Computed values

Within DFT-r2SCAN, LuFeSi (I4/mmm) (remark: doubtful: it relaxed to a cell whose proportions differ from the given one's by over 8%) is found to have a bulk modulus of 110 GPa.

Ru$_{3}$PtNi$_{2}$ (Pmma) was studied in SevenNet-0 (machine-learned potential), where its bulk modulus equals 235 GPa.

NiAs-type NbS (P6$_{3}$/mmc) (initialized in the NiAs-type phase) was studied in DFT-PBEsol, where its bulk modulus equals 200 GPa.

Al2SnSe (I-42d) was studied in DFT-r2SCAN, where its bulk modulus equals 53 GPa.

Mg$_{6}$O$_{5}$Se (C2/m) was studied in DFT-PBEsol, where its bulk modulus equals 123 GPa.

Hf$_{3}$MoC$_{4}$ (I4/mmm) was studied in DFT-PBEsol, where its bulk modulus equals 274 GPa.

Within MACE-MPA-0 (machine-learned potential), GaAl$_{4}$Sb$_{5}$ (I$\bar{4}$m2) is found to have a bulk modulus of 53 GPa.

Co$_{2}$FeAl$_{4}$ (I4mm) was studied in MACE-MPA-0 (machine-learned potential), where its bulk modulus equals 108 GPa.

Within DFT-PBEsol, V$_{7}$Mn (I4/mmm) is found to have a bulk modulus of 212 GPa.

Within DFT-PBEsol, MoIr$_{5}$Si$_{4}$ (P4/mmm) is found to have a bulk modulus of 292 GPa.

C$_{14}$H$_{8}$S$_{2}$ (P2$_{1}$/c) was studied in rVV10, where its bulk modulus equals 14 GPa.

Within MACE-MPA-0 (machine-learned potential), V$_{3}$Mn$_{4}$Ga (R$\bar{3}$m) is found to have a bulk modulus of 223 GPa.

Hf$_{2}$RuIr (Fm$\bar{3}$m) was studied in MACE-MPA-0 (machine-learned potential), where its bulk modulus equals 186 GPa.

Within DFT-HSE06, LiPbBr3 (Pm-3m) is found to have a bulk modulus of 20 GPa.

Au$_{4}$MnGa (Cmmm) was studied in DFT-r2SCAN, where its bulk modulus equals 129 GPa.

MoAlGe (I4mm) was studied in DFT-HSE06, where its bulk modulus equals 173 GPa.

Within SevenNet-0 (machine-learned potential), Ce$_{2}$IrGe (P2$_{1}$/m) is found to have a bulk modulus of 84 GPa.

LiTiRhSn (F-43m) was studied in DFT-r2SCAN, where its bulk modulus equals 139 GPa.

AgCuAlInS$_{4}$ (I$\bar{4}$) was studied in DFT-PBEsol, where its bulk modulus equals 77 GPa.

Within DFT-r2SCAN, NbNiAs (P-62m) is found to have a bulk modulus of 197 GPa.

Eu$_{2}$Pd$_{2}$Ag (C2/c) was studied in MACE-MPA-0 (machine-learned potential), where its bulk modulus equals 53 GPa.

TaMoCo$_{3}$Ni$_{3}$ (Amm2) was studied in DFT-PBEsol, where its bulk modulus equals 270 GPa.

NiLiAs (F$\bar{4}$3m) was studied in PET-OMat-S (machine-learned potential), where its bulk modulus equals 82 GPa.

Within DFT-PBEsol, La$_{2}$Co$_{4}$GeSb$_{3}$ (P$\bar{4}$m2) is found to have a bulk modulus of 122 GPa.